GdRbCl$_4$ [P$\bar{1}$] by r2SCAN+rVV10 shifted to the HSE06 gap -> E$_{onset}$ (direct absorption, α = 1/μm) 5.92 eV, calculated absorption edge offset above E$_g$ 0.06 eV, E$_{onset}$ (direct absorption, α = 10/μm) 7.25 eV, 589 nm absorption coefficient due to k-conserving transitions 0.00 per μm, maximum theoretical PV efficiency for a 0.5-micrometer-thick absorber (direct absorption only) 0.0 %